## monoclinic SnGe in C2/m, monoclinic, +3% biaxial strain in the (010) plane
GFN1-xTB (tight binding) results
remark: doubtful: it relaxed to a cell whose proportions differ from the given one's by over 8%
lowest optical phonon at the zone centre (negative if imaginary): 44.85 cm⁻¹